Calculated properties

revPBE gives an isolated sheet of TaO2 a work function of 6.81 eV.